DFT results

Calculations on Al1 Sc1 Zn11 in C2/m, #12 with r²SCAN yield a C44 of 76.7 GPa, a C55 of 64.9 GPa, a C66 of 63.9 GPa, a C15 of 1.2 GPa, a C25 of -1.2 GPa and a C35 of -0.8 GPa. With r2SCAN+U, we obtain for Mg1 Ni1 O4 Si1 in Pnma, #62 a calculated bandgap energy of 4.38 eV. Calculations on Ga4 Rh1 Y1 in Pmma, #51 with r²SCAN yield an optical absorption per unit volume of a small spherical particle in water between 400 and 700 nm of 10 μm²/μm³ and an optical absorption per unit volume of a small spherical particle in water between 700 and 1350 nm of 2.8 μm²/μm³. With r²SCAN, we obtain for Co1 Cu1 S2 in P2_1/m, #11 an average electron effective mass of 0.56 m_e. Calculations on F6 Gd1 Rb3 in C2, #5 with r²SCAN yield a Bader volume averaged over Rb sites of 27.7 Å3, a Bader volume averaged over Gd sites of 14.8 Å3 and a Bader volume averaged over F sites of 19.0 Å3. With r²SCAN, we obtain for As1 Ge1 P1 Zn1 in I2_12_12_1, #24 a VBM-referenced center of mass of the occupied As 4s partial DOS of -10.96 eV, an As 4p orbital occupancy per atom of 3.9, a VBM-referenced center of mass of the occupied As 4p partial DOS of -3.01 eV, a P 3p orbital occupancy per atom of 4.0 and a VBM-referenced center of mass of the occupied P 3p partial DOS of -3.33 eV. Calculations on LuBiRu2O7 in Imma with r²SCAN yield a Bader volume averaged over Lu sites of 11.8 Å3, a Bader volume averaged over Bi sites of 16.2 Å3, a Bader volume averaged over Ru sites of 11.1 Å3 and a Bader volume averaged over O sites of 11.8 Å3. With r²SCAN, we obtain for Al2 O11 Se4 in Pc, #7 an incompressibility of 74 GPa. With r²SCAN, we obtain for Si3 Sr2 Zn1 in Fmmm, #69 a ΔHf of -0.51 eV per atom. With HSE06, we obtain for Au1 Cr1 Sr1 Te3 in P2_1/m, #11 a calculated bandgap energy of 0.24 eV. With HSE06, we obtain for rock-salt erbium arsenide (remark: 4f levels left out) a calculated bandgap energy of 0.00 eV. With r²SCAN, we obtain for La2ZrPt3Si4 in P-4m2 an ε2 at 3 eV excluding the intraband (Drude) term of 11 and an ε2 at 5 eV excluding the intraband (Drude) term of 8.6.